First-principles data

| crystal | space group | functional | ΔE_f [eV per atom] |
|---|---|---|---|
| Nb2FeIr5 | Amm2 | r2SCAN | -0.55 |
| orthorhombic CoPSe | #29 | r2SCAN | -0.46 |
| triclinic C₆H₈Br₂O₂S | #2 | r2SCAN+rVV10 | -0.24 |
| hexagonal InAuCe | #189 | r2SCAN | -0.80 |
| orthorhombic Rh₂NiS₄ | #74 | r2SCAN | -0.51 |
| orthorhombic FeEuOSe | #36 | r2SCAN | -1.82 |
| Ca2Ir2Zn3In | Cm | r2SCAN | -0.42 |
| monoclinic Al₄La₃Si₂ | #12 | r2SCAN | -0.67 |
| trigonal In₂Ag₅O₆ | #162 | r2SCAN | -0.80 |
| monoclinic PSe₃Cl | #4 | r2SCAN+rVV10 | -0.23 |
| orthorhombic Pd₂NiSc₅ | #55 | r2SCAN | -0.56 |
| hexagonal Ru₃Nb | #194 | r2SCAN | -0.14 |
| rhombohedral NpLi₇S₆ | #146 | r2SCAN | -1.49 |
| Y2MgZrO6 | P21/c | r2SCAN | -3.62 |
| trigonal Pt₂CoTe₆ | #162 | r2SCAN+rVV10 | -0.36 |
| hexagonal SnAu₄Y | #191 | r2SCAN | -0.47 |
| Y2CuSi | P21/m | r2SCAN | -0.59 |
| orthorhombic Al₃GaBa₄ | #25 | r2SCAN | -0.26 |
| orthorhombic Pd₂LaSi | #62 | r2SCAN | -0.94 |
| monoclinic CuCr₃P₄O₁₆ | #6 | r2SCAN+U | -2.25 |
| Cs2MgNiCl6 | P-3m1 | r2SCAN+U+rVV10 | -1.95 |
| orthorhombic NiBaSi₃ | #63 | r2SCAN | -0.38 |
| trigonal NiBiF₆ | #149 | r2SCAN+U | -2.21 |
| orthorhombic Zr₂MnCaN₄ | #63 | r2SCAN | -1.46 |